r2SCAN meta-GGA gives Sc2CuPS2 in R3m a magnetic moment per atom of 0.00 μ_B/atom. HSE06 hybrid DFT predicts that aluminum(III) oxide in R3m has a magnetic moment per atom of 0.00 μ_B/atom. r2SCAN+rVV10 gives BaTe2O6 in Cmcm a magnetic moment per atom of 0.00 μ_B/atom. r2SCAN meta-GGA predicts that Sn2Ga3InBe2As8 in P2 has a magnetic moment per atom of 0.00 μ_B/atom.